Calculated properties

r2SCAN meta-GGA predicts that NbV₂Rh (space group P4₂/mmc) has an Im ε_inter at ħω = 0.5 eV of 110, an Im ε_inter at ħω = 0.75 eV of 88, an Im ε_inter at ħω = 1 eV of 60, an Im ε_inter at ħω = 1.25 eV of 59, an Im ε_inter at ħω = 1.5 eV of 58 and an Im ε_inter at ħω = 2 eV of 42.